DFT results

the reaction MoOF4* → MoF4* + O* on Mo(110) precovered with 10.7 NH per nm², 1.12 nm² cell by rev-vdW-DF2 (remark: this method missed its lab check on clean surfaces' barriers; the barrier may be too high, as the path starts above the reactants' lowest state; the layer rearranges into a higher form than its reference, and a lower one may exist; no saddle, and the path may rise further) → E_max(proposed path) − E(adsorbed reactant) 1.00 eV, highest energy on the proposed pathway, relative to the vapor-phase reactant -1.54 eV
surface reaction Si3H8_ad → SiH3SiH2SiH2_ad + H_ad on Si-terminated NbSi2(10-12) in the presence of 9.1 coadsorbed Cl per nm², cell cross-section 1.53 nm^2 by r2SCAN+rVV10//rev-vdW-DF2 (remark: the same calculation in rev-vdW-DF2 missed its lab check on clean surfaces' barriers; the surface itself rearranges; an adsorbed state may be short-lived; it may split as it lands; the layer has a lower arrangement that the search missed; the layer rearranges into a higher form than its reference, and a lower one may exist; the search may have missed a lower arrangement of the layer; may include a further rebuilding of the surface; the barrier may be far too high, as the top wasn't joined to the reactant; getting through the layer probably has a higher barrier; no saddle, as the path falls straight to the products; further bonds break past the saddle) → E_max(proposed path) − E(adsorbed reactant) 0.67 eV
the reaction Ir(cyclo[CCH2CH2CHCHCH2CH2CH])(MeCp)* → Ir(MeCp)* + cyclo[CCH2CH2CHCHCH2CH2CH]* on Ir(100) by r2SCAN+rVV10//rev-vdW-DF2 (remark: the same calculation in rev-vdW-DF2 missed its lab check; an adsorbate's ring lies on the surface, and has nearly left its metal; a much lower path may exist; no saddle, and the path may rise further) → E_max(proposed path) − E(adsorbed reactant) 1.08 eV
dissociation of adsorbed H2 into 2 adsorbed H on Rh(211) precovered with 2.2 MeCp per nm², cell cross-section 1.78 nm^2 by RPBE//rev-vdW-DF2 (remark: an adsorbed state may be short-lived; it may split as it lands; no saddle, as the path falls straight to the products) → E_max(proposed path) − E(adsorbed reactant) 0.14 eV
Al(C2H5)2Cl* → Al(C2H5)Cl* + C2H5* on D0₂₃ ZrAl3(110) (Al-terminated) by rev-vdW-DF2 (remark: this method missed its lab check; no saddle was found on the path) → E_max(proposed path) − E(adsorbed reactant) 0.00 eV, highest energy on the proposed pathway, relative to the vapor-phase reactant -1.64 eV
CH3C(CH2)(CH3)N* scission to CH3C(CH2)CH3* + N* on Si-terminated Mo3Si (110) precovered by 14.8 N nm⁻², cell cross-section 1.35 nm^2 by optB88-vdW//rev-vdW-DF2 (remark: the same calculation in rev-vdW-DF2 missed its lab check on clean surfaces' barriers; the surface itself rearranges; the layer rearranges into a lower form than its reference; the layer has a lower arrangement that the search missed; counts from the reactant's rearranged layer; the top may be too high, as its layer is in a higher form than the reactant's; may include a further rebuilding of the surface; no saddle, and the path may rise further) → E_max(proposed path) − E(adsorbed reactant) 1.70 eV, highest energy on the proposed pathway, referenced to products adsorbed on separate slabs 0.17 eV
reaction Cu(acac)2* → Cu(acac)* + acac* on Al/Cu-terminated θ-CuAl2(101), acac: acetylacetonate by r2SCAN+rVV10//rev-vdW-DF2 (remark: the same calculation in rev-vdW-DF2 missed its lab check; it probably has a faster way to split; no saddle was found on the path; further bonds break past the saddle) → E_max(proposed path) − E(adsorbed reactant) 0.00 eV, highest energy on the proposed pathway, relative to the vapor-phase reactant -4.61 eV
EtCp ligand dissociation, Al(CH3CH(CH2)CH3)2(EtCp)* → Al(CH3CH(CH2)CH3)2* + (EtCp)*, on the Al-terminated RuAl(100) surface by RPBE//rev-vdW-DF2 (remark: an adsorbate's ring lies on the surface, and has nearly left its metal; no saddle, and the path may rise further) → E_max(proposed path) − E(adsorbed reactant) 0.06 eV
AlH(CH3)2* dissociating to AlH(CH3)* + CH3* on Al/Cu-terminated η2 CuAl(001) in the b < c < a axis convention by optB88-vdW//rev-vdW-DF2 (remark: the same calculation in rev-vdW-DF2 missed its lab check; no saddle was found on the path) → E_max(proposed path) − E(adsorbed reactant) 0.14 eV, highest energy on the proposed pathway, relative to the vapor-phase reactant -1.61 eV
reaction Co(Me-amd)2* → Co(Me-amd)* + Me-amd* on Si-terminated CoSi2(111) precovered with 5.4 CH3 per nm², 1.49 nm² cell, Me-amd: N,N'-dimethylacetamidinate by RPBE//rev-vdW-DF2 (remark: the surface itself rearranges; an adsorbed state may be short-lived; the barrier may be far too high, as the path may not begin at the reactant's lowest pose; the barrier may be far too high, as the top wasn't joined to the reactant; no saddle, as the path falls straight to the products; the reactant is unbound in this method, so this means little) → E_max(proposed path) − E(adsorbed reactant) 0.14 eV
reaction Ti(CH3)Cl3* → TiCl3* + CH3* on Al-terminated γ-TiAl(110) precovered with 8.8 Cl per nm², cell cross-section 1.37 nm^2 by r2SCAN+rVV10//rev-vdW-DF2 (remark: the same calculation in rev-vdW-DF2 missed its lab check on clean surfaces' barriers; the surface itself rearranges; the layer rearranges into a lower form than its reference; an adsorbed state may be short-lived; the layer has a lower arrangement that the search missed; counts from the reactant's rearranged layer; the top may be too high, as its layer is in a higher form than the reactant's; the search may have missed a lower arrangement of the layer; may include a further rebuilding of the surface; the layer is metastable; no saddle, and the path may rise further; the slab's lower magnetic state isn't used) → E_max(proposed path) − E(adsorbed reactant) 1.67 eV
the reaction Ru(EtCp)(dmpd)* → Ru(cyclo[C(CH2CH3)CCHCHCH])(dmpd)* + H* on Ru(10-15), dmpd: 2,4-dimethylpentadienyl by RPBE//rev-vdW-DF2 (remark: the barrier may be far too high, as the path may not begin at the reactant's lowest pose; no saddle, as the path falls straight to the products) → E_max(proposed path) − E(adsorbed reactant) 0.70 eV, highest energy on the proposed pathway, relative to the vapor-phase reactant -0.84 eV
Pt(CH3)(ads) → Pt(ads) + CH3(ads) on Pt(111) by RPBE//rev-vdW-DF2 (remark: the barrier may be far too high, as the top wasn't joined to the reactant; no saddle, as the path falls straight to the products) → E_max(proposed path) − E(adsorbed reactant) 0.86 eV
elementary step Al(CH3CH(CH2)CH3)3* → Al(CH3CH(CH2)CH3)2* + CH3CH(CH2)CH3* on a CO-precovered (7.3 nm⁻²) Al/Ni-terminated NiAl(110) slab, cell cross-section 1.64 nm^2 by r2SCAN+rVV10//rev-vdW-DF2 (remark: the same calculation in rev-vdW-DF2 missed its lab check on clean surfaces' barriers; it may split as it lands; the barrier may be far too high, as the top wasn't joined to the reactant; no saddle, as the path falls straight to the products) → E_max(proposed path) − E(adsorbed reactant) 0.72 eV